{"compound": "cubic boron nitride", "space_group": "F-43m, No. 216", "system": "point defect V_{N}, charge +2, spin 1/2, about Td symmetry, nucleus: B with 4 N at 1.54 to 1.61 Å, 2.39 Å from the atom with the most spin, mean of 12 alike", "method": "DFT-HSE06", "remark": "in a test radical the isotropic part was over 25% off the all-electron value", "principal ¹¹B hyperfine value (smallest in size) [MHz]": 2.96, "principal ¹¹B hyperfine value (middle in size) [MHz]": 3.12, "principal ¹¹B hyperfine value (largest in size) [MHz]": 5.21, "core-polarization part of the isotropic ¹¹B hyperfine coupling [MHz]": -0.39}
{"compound": "α-quartz silica", "space_group": "P3221, No. 154", "system": "B_{Si}–Ge_{Si} center, charge 0, spin 1/2, about C1 symmetry, nucleus: B with 3 O at 1.37 Å, part of the defect, 2.31 Å from the atom with the most spin", "method": "DFT-HSE06", "remark": "in a test radical the isotropic part was over 25% off the all-electron value", "principal ¹¹B hyperfine value (smallest in size) [MHz]": -1.71, "principal ¹¹B hyperfine value (middle in size) [MHz]": -2.17, "principal ¹¹B hyperfine value (largest in size) [MHz]": 2.54, "core-polarization part of the isotropic ¹¹B hyperfine coupling [MHz]": 0.15}